Simulation summary

1. clean (0001) facet of Ru, reaction RuCpEt(CO)2 → C9H9O2Ru* + H* (by C-H scission; RuCpEt(CO)2 = dicarbonyl(cyclopentadienyl)(ethyl)ruthenium) at a full inhibitor layer of butanethiol (bound by BuSH → C4H9S* + ½ H2; 5.7 per nm²), less one molecule per cell,, 1.57 nm² cell: rev-vdW-DF2//r2SCAN+rVV10 (remark: not checked against measurements) ΔE_rxn (separated reactants → adsorbed products) 0.42 eV
2. hydrolytic Si–N scission by the acid H3O⁺(aq) in a Si(NH2)2F-NHSiH3 cluster representing silicon nitride, 3 further explicit waters, etchant at 1 mol/L, associative path: ωB97M-V/SMD//B3LYP-D4 (remark: this method missed its lab check; in ωB97M-V/SMD it lies below a neighboring minimum, so is no barrier from that side) G(TS3, 2 H transfers) − ΣG(isolated reactants) at 25 °C -17.2 kJ/mol
3. polar orthorhombic (Pca21) Hf0.5Zr0.5O2 with Lu on 12.5% of the cation sites and Nb on 12.5% of the cation sites, stress-free, one quasi-random Hf12Zr12Lu4Nb4O64 cell, single domain, axis 1 the long one and 3 along the polarization as counted from fluorite: DFT-HSE06 (remark: not checked against measurements) piezoelectric charge constant d33 -1.9 pm/V, piezoelectric charge constant d31 -8.3 pm/V, piezoelectric charge constant d32 -2.2 pm/V, piezoelectric charge constant d15 -5.9 pm/V, piezoelectric charge constant d24 7.5 pm/V, clamped-film piezoelectric coefficient d33,f along c -4.25 pm/V
4. aqueous cleavage of the Ge-Ge bond of GeH3-GeH3 (a cluster model of germanium) by OH⁻, 3 further explicit waters, etchant at 1 mol/L, direct path with no adduct: ωB97M-V/SMD//B3LYP-D4 (remark: this method missed its lab check; ωB97M-V's barriers for Ge and SiGe are far above those from measured etch rates) gas-phase electronic energy component of the Gibbs free energy of activation at 25 °C -1.5 kJ/mol, solvation part of ΔG_act (continuum model, T = 25 °C) 64.0 kJ/mol, ZPE contribution to ΔG‡ at 25 °C -4.1 kJ/mol, thermal enthalpy contribution to the Gibbs free energy of activation at 25 °C -0.1 kJ/mol, entropic barrier −TΔS‡ at 25 °C 46.5 kJ/mol
5. Be and Si co-doped wurtzite AlN (16.7% and 16.7% of cation sites, respectively), stress-free, one quasi-random Al32Be8Si8N48 cell: r2SCAN+rVV10 (remark: this method missed its lab check) kt2 (electromechanical coupling) 4.5 %
6. amorphous Al2O3 surface with F at an areal density of 7.2 atoms/nm², F atom (bonded to Al of the surface) of reacted SiF4 (split into F3Si (on Al, F and O) and F (on Al)), coverage 0.90 per nm²: r2SCAN+rVV10 (remark: one small patch, and a learned potential made the glass; the surface is metastable, as it has a lower form; other products may be lower) F–Al bond length to the surface 1.64 Å, height z (z = 0 at the top heavy atom of the adsorbate-free surface) 0.9 Å
7. hydroxylated m-HfO2(-111) (2.3 terminal OH and 2.3 μ-OH per nm²), band of the skeletal bend at C bonded to C and two O (mixed with the skeletal bend at Hf bonded to seven O; symmetric C-F stretch of CF bonded to C and two F; the higher in wavenumber of 2 such; one mode per cell) at the reacting site after the step OH* + CF3COOH → O2CCF3* + H2O, 1.3 nm² cell: DFT-PBEsol (remark: not checked against measurements; the product may have lower forms) IR band intensity per simulation cell (electric field along the surface normal) 13 km/mol
8. LuIr3B2 (P6/mmm, no. 191), r2SCAN structure: DFT-HSE06 Sharvin conductance per unit area through the (0001) plane 0.509 ×10¹⁵ S/m², Sharvin conductance per unit area through the (10-10) plane 0.316 ×10¹⁵ S/m², Sharvin conductance per unit area through the (11-20) plane 0.316 ×10¹⁵ S/m², Sharvin conductance per unit area through the (10-11) plane 0.473 ×10¹⁵ S/m²
9. V_O defect in the interface region of a-La2O3 on a-SiO2, 2.4 Å into the amorphous La2O3 from interface 1, total charge +1, reaction: H in the O vacancy → the vacancy + H on a nearby anion: DFT-HSE06 (remark: one path at one site in one model; may include a change elsewhere in the stack; not checked against measurements) activation energy of the forward reaction 2.54 eV, ETS − EFS 0.86 eV, energy difference between final and initial states, E_f − Ei 1.69 eV
10. gaseous tetrakis(tert-butoxo)hafnium (Hf(OtBu)4), Hf atom (bonded to 4 O), isolated molecule: PBEsol ΔSCF on r2SCAN+rVV10 geometries (remark: its lab check passed, but lacked some of these elements; less sure for a transition metal in a compound) EB(Hf 4f7/2) − EB(Hf 4f7/2 of Hf bonded to 4 Cl in gas-phase HfCl4) -3.12 eV
11. N on O's site in amorphous InGaZnO4 (cooled at 3 K/ps), at an O site originally bonded to Zn at 1.96 Å, Ga at 2.02 Å, In at 2.19 Å, In at 2.26 Å: HSE06 (relaxed in HSE06) (remark: a learned potential made the glass; not checked against measurements, and a related check on crystals missed; one site in one model) correlation energy U -0.43 eV
12. gas-phase reaction GeEt4 + HF → GeEt3F + C2H6: transition-state theory on CCSD(T)//PBE0-D3(BJ) (remark: not checked against measurements; the barrier from the reactants' complex may be much higher) log10 of the pseudo-first-order rate coefficient (s⁻¹) at 200 °C under 100 Pa of the co-reactant -14.5, log10 of the pseudo-first-order rate coefficient (s⁻¹) at 300 °C under 100 Pa of the co-reactant -11.4, log10 of the pseudo-first-order rate coefficient (s⁻¹) at 400 °C under 100 Pa of the co-reactant -9.1